DFT results

Task: estimate the r2SCAN+SOC result for cubic Nb [Im$\bar{3}$m].
Answer: density of states within about 0.2 eV of the Fermi energy 1.446 states/eV per atom and average Fermi velocity 5.825 10⁵ m/s

Q: What does PBE give for HfNbO4 [P-4m2, no. 115] (at 6 GPa)?
A: The density of states within about 0.2 eV of the Fermi energy is 0.664 states/eV per atom.

Task: estimate the r²SCAN result for trigonal AlNi$_{2}$Ag [P3m1].
Answer: density of states within about 0.2 eV of the Fermi energy 0.623 states/eV per atom, average Fermi velocity 3.331 10⁵ m/s, spin polarization near E$_{F}$ -41.63 % and largest local magnetic moment (spin contribution) 0.879 μ_B

Q: What does PBE give for tetragonal RuZrPb$_{2}$O$_{6}$ [I4/m]?
A: The density of states within about 0.2 eV of the Fermi energy is 0.294 states/eV per atom, the spin polarization near E$_{F}$ is -96.78 % and the largest local magnetic moment (spin contribution) is 1.382 μ_B.

Task: estimate the r²SCAN result for hexagonal Au$_{2}$Th [P6/mmm] (at 3 gigapascals).
Answer: density of states within about 0.2 eV of the Fermi energy 0.551 states/eV per atom and average Fermi velocity 5.290 10⁵ m/s

Q: What does LAK give for orthorhombic ordered Sn$_{0.5}$Si$_{0.5}$C [Pmm2]?
A: The density of states within about 0.2 eV of the Fermi energy is 0.297 states/eV per atom and the average Fermi velocity is 7.023 10⁵ m/s.

Q: What does r²SCAN give for ZrCo3B2 [P6/mmm]?
A: The density of states within about 0.2 eV of the Fermi energy is 0.492 states/eV per atom.

Task: estimate the PBE result for orthorhombic CuIrMoW [Pmm2].
Answer: density of states within about 0.2 eV of the Fermi energy 0.662 states/eV per atom and average Fermi velocity 4.119 10⁵ m/s

Task: estimate the PBEsol result for a sheet of TiVS4.
Answer: density of states within about 0.2 eV of the Fermi energy 0.578 states/eV per atom, spin polarization near E$_{F}$ 34.03 % and largest local magnetic moment (spin contribution) 0.620 μ_B

Task: estimate the PBEsol result for a freestanding sheet of ReSeTe.
Answer: density of states within about 0.2 eV of the Fermi energy 0.769 states/eV per atom

Task: estimate the AM05 result for cubic RuTi [Pm$\bar{3}$m] (lattice fixed to that of HfRu).
Answer: density of states within about 0.2 eV of the Fermi energy 0.267 states/eV per atom, average Fermi velocity 6.170 10⁵ m/s, Hill shear modulus 73.54 GPa, modulus of elasticity (Hill average) 181.0 GPa, C$_{11}$ 266.3 GPa and C$_{12}$ 35.04 GPa

Task: estimate the PBEsol result for tetragonal CuBa$_{2}$TeO$_{6}$ [I4/mmm].
Answer: density of states within about 0.2 eV of the Fermi energy 0.158 states/eV per atom, Hill shear modulus 38.10 GPa, modulus of elasticity (Hill average) 101.1 GPa, largest local magnetic moment (spin contribution) 0.545 μ_B, VRH Poisson's ratio 0.327 and longitudinal sound velocity v$_{l}$ (polycrystalline) 4.597 km s⁻¹

Q: What does PBEsol give for cubic CoCaO$_{3}$ (at 4 gigapascals)?
A: The density of states within about 0.2 eV of the Fermi energy is 0.658 states/eV per atom, the spin polarization near E$_{F}$ is -76.77 % and the largest local magnetic moment (spin contribution) is 1.756 μ_B.

Task: estimate the LDA result for tetragonal BiY$_{2}$O$_{2}$ [I4/mmm] (under biaxial strain of +0.75% in the (001) plane) (remark: doubtful).
Answer: density of states within about 0.2 eV of the Fermi energy 0.122 states/eV per atom

Task: estimate the SCAN result for PdSe [Fm-3m].
Answer: density of states within about 0.2 eV of the Fermi energy 0.557 states/eV per atom and average Fermi velocity 9.633 10⁵ m/s

Task: estimate the PBE result for T′-PdLa$_{2}$O$_{4}$ [I4/mmm] (remark: doubtful).
Answer: density of states within about 0.2 eV of the Fermi energy 0.353 states/eV per atom

Q: What does LDA give for orthorhombic Tl$_{2}$MoB$_{2}$ [Imm2]?
A: The density of states within about 0.2 eV of the Fermi energy is 0.380 states/eV per atom.

Q: What does vdW-DF give for orthorhombic Co$_{3}$GeSi$_{2}$ [Cmmm] (under biaxial strain of -1% in the (010) plane)?
A: The density of states within about 0.2 eV of the Fermi energy is 0.820 states/eV per atom, the spin polarization near E$_{F}$ is -42.34 % and the largest local magnetic moment (spin contribution) is 0.468 μ_B.

Task: estimate the r²SCAN result for L11 CuPt (at 12 gigapascals).
Answer: density of states within about 0.2 eV of the Fermi energy 0.368 states/eV per atom, average Fermi velocity 8.364 10⁵ m/s and enthalpy per atom referenced to the CsCl-type polymorph -49.56 meV/atom

Q: What does PBEsol give for Sn [Fm-3m]?
A: The density of states within about 0.2 eV of the Fermi energy is 0.531 states/eV per atom, the average Fermi velocity is 15.07 10⁵ m/s, the Hill shear modulus is 7.46 GPa, the modulus of elasticity (Hill average) is 21.40 GPa, the C$_{11}$ is 56.07 GPa and the C$_{12}$ is 53.58 GPa.
In experiments on Sn (I41/amd), the shear modulus is 19 GPa (single crystal). In experiments on Sn (body-centred tetragonal, I41/amd), the Young's modulus is 55 GPa.

Task: estimate the vdW-DF-cx result for cubic SnInNi$_{2}$ [Fm$\bar{3}$m] (under biaxial strain of -2% in the (001) plane).
Answer: density of states within about 0.2 eV of the Fermi energy 0.318 states/eV per atom, average Fermi velocity 7.986 10⁵ m/s, elastic strain energy 5.110 meV/atom and ⟨σ$_{∥}$⟩ (tension positive) -2.504 GPa

Task: estimate the LDA (VWN) result for hcp Mg (at 1.5 gigapascals) (remark: doubtful).
Answer: density of states within about 0.2 eV of the Fermi energy 0.371 states/eV per atom

Q: What does optB88-vdW give for orthorhombic FeMnCs$_{2}$S$_{4}$ [Imm2] (remark: not the ground state; doubtful)?
A: The density of states within about 0.2 eV of the Fermi energy is 0.309 states/eV per atom and the spin polarization near E$_{F}$ is 4.62 %.

Q: What does r²SCAN give for orthorhombic CuNi [Cmmm] (remark: doubtful)?
A: The density of states within about 0.2 eV of the Fermi energy is 0.805 states/eV per atom.

Task: estimate the PBEsol result for cubic MoTi [Pm$\bar{3}$m].
Answer: density of states within about 0.2 eV of the Fermi energy 1.688 states/eV per atom and average Fermi velocity 4.241 10⁵ m/s

Task: estimate the PBEsol result for HfNb3N4 [Pm-3m].
Answer: density of states within about 0.2 eV of the Fermi energy 0.454 states/eV per atom

Task: estimate the r2SCAN+D3(BJ) result for NdAuPb [P63mc] (on the lattice of NdAuSn).
Answer: density of states within about 0.2 eV of the Fermi energy 1.575 states/eV per atom, spin polarization near E$_{F}$ 81.83 % and largest local magnetic moment (spin contribution) 3.012 μ_B

Q: What does PW91 give for orthorhombic WTaCN [Pmm2]?
A: The density of states within about 0.2 eV of the Fermi energy is 0.083 states/eV per atom.

Q: What does LDA+SOC give for orthorhombic VTaTi$_{2}$Si$_{4}$ [Pmmm] (uniaxial strain ∥ [010]: +1.5%, transverse dimensions constant)?
A: The density of states within about 0.2 eV of the Fermi energy is 0.546 states/eV per atom.

Task: estimate the PBE+D3 result for delafossite AlAuO$_{2}$ [R$\bar{3}$m] (remark: doubtful).
Answer: density of states within about 0.2 eV of the Fermi energy 0.050 states/eV per atom

Q: What does rVV10 give for Ti2CN [R-3m]?
A: The density of states within about 0.2 eV of the Fermi energy is 0.333 states/eV per atom.

Task: estimate the LDA result for tetragonal SnRu$_{2}$PbO$_{6}$ [P4/mmm].
Answer: density of states within about 0.2 eV of the Fermi energy 0.957 states/eV per atom